formula	system	functional	remark	Ru 3d5/2 chemical shift referenced to the substrate's own Ru 3d5/2 line [eV]	initial-state component of the Ru 3d5/2 binding energy shift with respect to the substrate line [eV]	core-hole screening contribution to the Ru 3d5/2 BE shift relative to the substrate signal [eV]
bare RuAl(110)	surface Ru atom (bonded to 6 Al and 4 Ru, and to 2 C of the adsorbate; 0.1 Å above the adsorbate-free surface's top heavy atom) beside intact adsorbed acetylacetone (enol), coverage 1.00 per nm²	r2SCAN ΔSCF on r2SCAN+rVV10 geometries	its lab check passed, but had no case like this	0.22	0.19	0.03